First-principles data

A neutral Te atom on Si's site in H-covered Si(001)-2×1, strained by −1.5% in its plane (2.29 nm² cell) was studied in r2SCAN+rVV10 (remark: this method missed its lab check), where its segregation energy from layer 9 to the surface layer, negative if favorable equals -0.87 eV, its energy change on moving the atom from the ninth to the second layer equals -0.34 eV, its segregation energy from layer 9 to layer 3 (between dimer rows), negative if favorable equals 0.05 eV, its segregation energy from the ninth to the fourth atomic layer (between the dimer rows), negative if favourable equals -0.06 eV, its layer-9-to-layer-4 segregation energy, beneath-dimer-row position, negative values favour segregation equals 0.22 eV and its segregation energy from the ninth to the sixth atomic layer, negative if favourable equals 0.02 eV.

Within RPBE//r2SCAN+rVV10, a neutral Pb atom on Ge's site in bare Ge(001)-(2×1) surface, biaxial strain −3.0% (surface supercell of 1.20 nm²) (remark: r2SCAN+rVV10 missed its lab check) is found to have a segregation energy from layer 9 to the surface layer, negative if favorable of -1.41 eV, a segregation energy from layer 9 to layer 3 (between dimer rows), negative if favorable of -0.35 eV, a segregation energy from the ninth to the fourth atomic layer (between the dimer rows), negative if favourable of -0.16 eV and a segregation energy from the ninth to the sixth atomic layer, negative if favourable of -0.09 eV.

A neutral Te atom on Ge's site in bare Ge(001)-(2×1) surface, biaxial strain −3.0% (surface supercell of 1.20 nm²) was studied in rev-vdW-DF2//r2SCAN+rVV10 (remark: r2SCAN+rVV10 missed its lab check; includes a rearrangement of the surface; may include the trapping of the dopant's carrier), where its segregation energy from layer 9 to the surface layer, negative if favorable equals -3.07 eV and its layer-9-to-layer-4 segregation energy, beneath-dimer-row position, negative values favour segregation equals -1.20 eV.

A neutral Sb atom on Si's site in H/Si(001)-(2×1) surface subjected to +1.5% in-plane biaxial strain (simulation cell of area 2.44 nm²) was studied in rev-vdW-DF2//r2SCAN+rVV10 (remark: r2SCAN+rVV10 missed its lab check; a state is metallic, and so sensitive to the k-mesh), where its segregation energy from the ninth atomic layer to the top atomic layer (negative if favourable) equals 0.26 eV, its E_seg(9→2), negative if favourable equals -0.11 eV, its E_seg from layer 9 to layer 3 between dimer rows, negative if favourable equals -0.11 eV, its third-layer under-dimer-row segregation energy relative to the ninth layer, negative if favourable equals 0.05 eV, its segregation energy from the ninth atomic layer to the fourth atomic layer (between the dimer rows), negative if favorable equals -0.09 eV and its E(layer 4, under a dimer row) − E(layer 9), negative if favorable equals 0.09 eV.